DFT results

Within RPBE//rev-vdW-DF2, ligand loss on Rh(100) (Rh(acac)3* → Rh(acac)2* + acac*) (acac: acetylacetonate) (remark: this method puts whole depositions too far uphill) is found to have a ΔEr (each adsorbed species calculated separately) of -0.65 eV.